{"compound": "gaseous MoCp2Br", "system": "name: bromobis(cyclopentadienyl)molybdenum", "method": "ωB97M-V//ωB97X-D3(BJ)", "remark": "a ground state's spin is unsure; spin-contaminated", "change in the cation's energy on relaxing from the neutral's geometry [eV]": -0.13}
{"compound": "gaseous In(CH2Ph)Cl2", "system": "name: (benzyl)dichloroindium", "method": "ωB97M-V//ωB97X-D3(BJ)", "change in the cation's energy on relaxing from the neutral's geometry [eV]": -0.44, "change in the anion's energy on relaxing from the neutral's geometry [eV]": -1.37}